DFT results

chalcopyrite CuBS2 by DFT (r2SCAN) -> formation energy -0.45 eV/atom
Zr8BN7 (space group No. 225), no spin by DFT (r2SCAN) -> formation energy -1.80 eV/atom